Calculated properties

Calculations on a neutral native Si interstitial (Si_i) in Ca2Pt3ZnSi4 (P-4m2) (relative to the pure elements, supercell of 40 atoms) with r2SCAN+SOC (remark: doubtful: it includes the strain energy of another functional's geometry) yield a defect formation enthalpy ΔH_f of 2.74 eV.

Calculations on a neutral N vacancy in Ti6NO (R-3) (32-atom cell, from the pure elements) with r2SCAN+rVV10 yield a defect formation enthalpy ΔH_f of 4.42 eV.

Calculations on a neutral Ni vacancy (next to 1 Cu and 11 Ni) in Ni8Cu (I4/mmm) (27-atom cell, Ni-rich) with r2SCAN+rVV10 (remark: doubtful: it includes the strain energy of another functional's geometry) yield a defect formation enthalpy ΔH_f of 1.65 eV.

Calculations on the neutral Ta vacancy (Vac_Ta) (site 2 of 5) in Ta5VC3 (P3m1) (relative to the pure elements, supercell of 36 atoms) with PBEsol yield a defect formation enthalpy ΔH_f of 5.44 eV.

With LDA, we obtain for the neutral As vacancy (V_As) in KCaAs (P4/nmm) (relative to the pure elements, supercell of 24 atoms) (remark: doubtful: it includes the strain energy of another functional's geometry) a defect formation enthalpy ΔH_f of 3.69 eV.

With HSE06, we obtain for a neutral native Tl interstitial (Tl_i) in AgTlS (Pnma) (relative to the pure elements, supercell of 24 atoms) (remark: doubtful: it includes the strain energy of another functional's geometry) a defect formation enthalpy ΔH_f of 1.66 eV.

With HSE06, we obtain for the neutral Si vacancy (V_Si) in Y2Pd5Si2 (P4/mmm) (relative to the pure elements, supercell of 36 atoms) (remark: doubtful: it includes the strain energy of another functional's geometry) a defect formation enthalpy ΔH_f of 2.42 eV.

Calculations on the neutral Ba vacancy (V_Ba) (site 2 of 2) in Ba2NiCu (R3m) (relative to the pure elements, supercell of 28 atoms) with PBEsol yield a defect formation enthalpy ΔH_f of 1.91 eV.